{"formula": "C substituting for Si at the coincidence interface of C54 TiSi2(001) with bcc Ta(110)", "case": "substituting for Si 0.3 Å from the interface plane, one solute atom per 1.18 nm², matched at 6:15 surface cells, rotated by 10.7°, Ta strained by 1.6% and 0.2%, with a the shortest axis and c the longest", "xc": "DFT-r2SCAN", "remark": "not checked against measurements; an idealized interface, with no sites tried inside the Ta; a lower, rearranged form isn't counted; the solute relaxes over 1 Å off that site", "segregation energy from its most stable form, off the lattice sites beside an empty Si site, in bulk TiSi2 (negative if bound) [eV]": -2.40}